Calculated properties

MnCoN2 (space group R3m, #160) | r2SCAN meta-GGA | net magnetic moment μ: 0.0 μ_B/atom